Simulation summary

According to HSE06, an interstitial O2 molecule in amorphous In-Ga oxide (In:Ga = 1:2) (at a site beside a void where it rests at charge 0 as a triplet O2 molecule, with O bonded to no metal, and O bonded to no metal, Fermi level at the conduction band minimum, against O2 gas) (remark: a learned potential made the glass; not checked against measurements, and a related check on crystals missed; without dispersion; one site in one model; includes a lasting rearrangement of the glass) has a formation energy at charge -2 of 0.33 eV.

According to rev-vdW-DF2, SiN(C(CH3)(NCH3))(CH3) adsorbed on Sc/Si-terminated ScSi(010) (axes c < a < b) (remark: this method missed its lab check; the program warned about an electronic state) has a formation energy ΔE_f with respect to gaseous CH4, NH3, SiH4 and H2 of 2.45 eV.

At the optB88-vdW//rev-vdW-DF2 level, CH3CH2CH2C adsorbed on Al-terminated γ-TiAl(110) (remark: the same calculation in rev-vdW-DF2 missed its lab check) shows a reaction energy of formation from gaseous CH4 and gaseous H2 of 2.55 eV.

According to r2SCAN+rVV10//rev-vdW-DF2, atomic Ti adsorbed on Si-terminated C54-TiSi2(111) precovered with 2.2 Ti(Cp) per nm² (1.82 nm² cell) (remark: the same calculation in rev-vdW-DF2 missed its lab check on clean surfaces; the program warned about an electronic state) has a formation energy relative to the Ti bulk phase of -0.13 eV.

At the optB88-vdW//rev-vdW-DF2 level, P* on Rh(111) (remark: the same calculation in rev-vdW-DF2 missed its lab check) shows a reaction energy of formation from gaseous PH3 and gaseous H2 of -2.18 eV.

At the optB88-vdW//rev-vdW-DF2 level, Cu(111) with adsorbed BHCl (remark: the same calculation in rev-vdW-DF2 missed its lab check) shows an energy of formation from BH3(g), HCl(g) and H2(g) of -1.36 eV.

At the HSE06 (relaxed in HSE06) level, the molecular O2 interstitial defect in amorphous InZnO (In/Zn = 2/1) (at a site beside a void where it rests at charge 0 as a triplet O2 molecule, with O bonded to no metal, and O bonded to no metal, Fermi level at the conduction band minimum, against O2 gas) (remark: a learned potential made the glass; not checked against measurements, and a related check on crystals missed; without dispersion; one site in one model) shows a formation energy at charge 0 of 0.56 eV, a formation energy at charge -1 of -0.08 eV and a formation energy at charge -2 of 0.21 eV.

According to RPBE//rev-vdW-DF2, H atom adsorbed on Ir(111) at a F precoverage of 13.6 nm⁻² (1.03 nm² cell) (remark: the same calculation in rev-vdW-DF2 missed its lab check on clean surfaces) has a ΔE_f (vs. H2(g)) of -0.23 eV and an adsorption energy penalty vs. the clean surface (positive = weaker binding) of 0.14 eV.

According to RPBE//rev-vdW-DF2, CHOH adsorbed on Co/Si-terminated CoSi(100) (remark: the same calculation in rev-vdW-DF2 missed its lab check) has an energy of formation from CH4(g), H2O(g) and H2(g) of 2.08 eV.

At the RPBE//rev-vdW-DF2 level, MoO(HCl)(NH) bound to the (001) face of β-Mo2N terminated by both molybdenum and nitrogen (remark: the same calculation in rev-vdW-DF2 missed its lab check; some starts fell apart, so it may be short-lived) shows an E_f [Mo(s)/HCl(g)/NH3(g)/H2O(g)/H2(g) references] of -0.64 eV.

At the r2SCAN level, N on O's site in amorphous In-Ga oxide (In:Ga = 1:1) (at an O site originally bonded to Ga at 1.82 Å, In at 2.03 Å, Ga at 2.11 Å, Fermi level at the conduction band minimum, against ½N2 and ½O2) (remark: a learned potential made the glass; not checked against measurements, and a related check on crystals missed; a single hole may be bound too weakly; one site in one model; includes a lasting rearrangement of the glass) shows a formation energy at charge 0 of 4.54 eV.

According to optB88-vdW//rev-vdW-DF2, CH2CHC(O)CCHC adsorbed on Mo(110) (remark: the same calculation in rev-vdW-DF2 missed its lab check) has an energy of formation from CH4(g), H2O(g) and H2(g) of 4.60 eV.

According to HISS, Cl interstitial in amorphous In-Ga-Zn-O (In:Ga:Zn = 4:2:3) (at a site where it rests at charge -1 as a chloride ion, with Cl bonded to Zn at 2.39 Å, Zn at 2.44 Å, Zn at 2.54 Å, Fermi level at the conduction band minimum, against ½Cl2) (remark: a learned potential made the glass; not checked against measurements; one site in one model) has a formation energy at charge -1 of -1.18 eV.

According to HSE06 (relaxed in HSE06), F_O in amorphous In-Ga-Zn-O (In:Ga:Zn = 3:2:1) (at an O site originally bonded to Ga at 2.00 Å, In at 2.15 Å, In at 2.17 Å, In at 2.23 Å, Fermi level at the conduction band minimum, against ½F2 and ½O2) (remark: a learned potential made the glass; not checked against measurements; one site in one model; includes a lasting rearrangement of the glass) has a formation energy at charge -1 of 0.22 eV.

At the RPBE//rev-vdW-DF2 level, Ru(10-15) with adsorbed CH3C(CH)CHC(CH2)CH3 (remark: the same calculation in rev-vdW-DF2 missed its lab check) shows a reaction energy of formation from gaseous CH4 and gaseous H2 of 6.93 eV.

According to HSE06 (relaxed in HSE06), the O2 interstitial in amorphous In2O3 (at a site beside a void where it rests at charge 0 as a triplet O2 molecule, with O bonded to In at 2.50 Å, and O bonded to no metal, Fermi level at the conduction band minimum, against O2 gas) (remark: a learned potential made the glass; not checked against measurements, and a related check on crystals missed; without dispersion; one site in one model) has a formation energy at charge 0 of 1.30 eV and a formation energy at charge -1 of 0.21 eV.